FeIr4ZnGa2 (space group P4/mmm), neutral Ir-on-Ga antisite (site 1 of 2), 32-atom cell, from the pure elements by r2SCAN → ΔEf 2.4 eV